{"compound": "CsAg2F6", "space_group": "I422", "method": "r²SCAN", "density [g/cc]": 4.78, "energy relative to competing phases [meV per atom]": 39, "cohesive energy (E_coh) [eV per atom]": 2.99, "density of states at the Fermi level [per eV per atom]": 0.19}
{"compound": "BiLiS2", "space_group": "R-3m", "method": "r2SCAN+rVV10", "formation energy per atom [eV per atom]": -0.87}
{"compound": "HgReCl6", "space_group": "P-31c", "method": "r2SCAN+rVV10", "formation energy per atom [eV per atom]": -0.89}
{"compound": "ordered MgSiAs1.5P0.5", "space_group": "C2", "method": "diffusion Monte Carlo on cohesion (with LDA's fixed nodes)", "atomisation energy per atom calculated with diffusion QMC [eV per atom]": 3.49}
{"compound": "W3C2", "space_group": "Amm2", "method": "r²SCAN", "formation energy per atom [eV per atom]": -0.08}
{"compound": "HgLi2S2", "space_group": "P-4m2", "method": "HSEsol", "formation energy per atom [eV per atom]": -0.95}
{"compound": "Zn3Co2", "space_group": "I4/mmm", "method": "optB86b-vdW", "formation energy per atom [eV per atom]": 0.01}
{"compound": "Bi", "space_group": "I4/mcm", "experiment": "Bi (α, R-3m): density = 9.808 g/cm³", "method": "GGA-PBEsol", "density [g/cc]": 11.24, "energy relative to competing phases [meV per atom]": 43, "density of states at the Fermi level [per eV per atom]": 0.54}
{"compound": "Ga5NiSr2Si", "space_group": "Amm2", "method": "r²SCAN", "net spin moment [μB/atom]": 0.00}
{"compound": "Ga3CrV5N3", "space_group": "C2/m", "method": "r²SCAN", "density [g/cc]": 6.62, "energy relative to competing phases [meV per atom]": 28, "cohesive energy (E_coh) [eV per atom]": 4.94, "density of states at the Fermi level [per eV per atom]": 0.52}
{"compound": "AlPO4", "space_group": "I-4", "method": "HSE06", "calculated smallest direct band-gap energy E_g,dir [eV]": 7.37}
{"compound": "Fe7Nb2Ta3", "space_group": "P-3m1", "method": "r²SCAN", "volume per atom [Å^3/atom]": 14.1}
{"compound": "SnPd9Ir2Co8", "space_group": "P4/mmm", "method": "r²SCAN", "remark": "the magnetic order is undecided", "net spin moment [μB/atom]": 0.00}
{"compound": "TiYBO5", "space_group": "P-1", "system": "nonmagnetic calculation", "method": "r²SCAN", "density [g/cc]": 4.58, "cohesive energy (E_coh) [eV per atom]": 6.93}
{"compound": "MnCoAl", "space_group": "P42/mnm", "system": "(210) surface", "method": "r²SCAN", "specific surface energy [J m-2]": 2.06}
{"compound": "Pd6NiAg3Se8(11-1) slab", "space_group": "P1", "method": "r²SCAN", "specific surface energy [J m-2]": 0.68}
{"compound": "CoFe3Nb4Sb4", "space_group": "P-43m", "method": "r²SCAN", "bulk modulus K [GPa]": 176}
{"compound": "LiNbFe2P2", "space_group": "Pmma", "system": "double counting: fixed, bands: r2scan, kelvin: 600", "method": "r2SCAN+DMFT at 600 K with a fixed double counting, paramagnetic", "energy gap from paramagnetic DMFT [eV]": 0.0, "m*/m_DFT from DMFT": 1.33, "DMFT Sommerfeld coefficient C_el/T per formula unit [mJ/(mol K²)]": 14.1, "largest long-lived local moment along one axis in paramagnetic DMFT [Bohr magnetons]": 0.26, "largest equal-time local moment ⟨m_z²⟩^(1/2) from dynamical mean-field theory (DMFT) [Bohr magnetons]": 1.71}
{"compound": "XeBr2", "space_group": "Pmma", "method": "r2SCAN+rVV10", "formation energy per atom [eV per atom]": -0.06}
{"compound": "V5Mn2Zn3", "space_group": "C2/m", "method": "r²SCAN", "remark": "the magnetic order is undecided", "net spin moment [μB/atom]": 0.00}
{"compound": "V6InSb", "space_group": "Pm-3", "method": "r²SCAN", "density [g/cc]": 7.12, "energy relative to competing phases [meV per atom]": 38, "cohesive energy (E_coh) [eV per atom]": 4.24, "density of states at the Fermi level [per eV per atom]": 0.17}
{"compound": "CoIr2Te4", "space_group": "Fd-3m", "method": "r²SCAN", "remark": "the magnetic order is undecided", "net spin moment [μB/atom]": 0.00}
{"compound": "Fe2BaAs2", "space_group": "I4/mmm", "method": "r²SCAN", "density [g/cc]": 6.15, "energy relative to competing phases [meV per atom]": -90, "cohesive energy (E_coh) [eV per atom]": 4.11, "density of states at the Fermi level [per eV per atom]": 0.09}
{"compound": "Cs2AuBi", "space_group": "P42/m", "system": "(103) surface", "method": "r²SCAN", "remark": "may be polar", "specific surface energy [J m-2]": 0.24}
{"compound": "RaNaP", "space_group": "P-62m", "method": "r²SCAN", "volume per atom [Å^3/atom]": 30.5}
{"compound": "SbTeI", "space_group": "P3m1", "method": "r2SCAN+rVV10", "modulus of elasticity in shear [GPa]": 13, "Young modulus [GPa]": 33}
{"compound": "Bi2Ni4S", "space_group": "P4/mmm", "method": "r2SCAN+rVV10", "remark": "the magnetic order is undecided", "net spin moment [μB/atom]": 0.00}
{"compound": "TiAs", "space_group": "P63/mmc", "system": "(10-12) surface", "method": "GGA-PBEsol", "work function Φ [eV]": 3.64}
{"compound": "VOF", "space_group": "P4_12_12", "method": "r2SCAN+U", "volume per atom [Å^3/atom]": 11.0}
{"compound": "PrH3", "space_group": "C2/m", "method": "GGA-PBEsol", "remark": "4f levels left out", "calculated smallest direct band-gap energy E_g,dir [eV]": 0.99}
{"compound": "Al2GaCo", "space_group": "P-3m1", "method": "r²SCAN", "formation energy per atom [eV per atom]": -0.17}
{"compound": "OsNaCs2O6", "space_group": "Fmm2", "method": "r²SCAN", "volume per atom [Å^3/atom]": 17.0}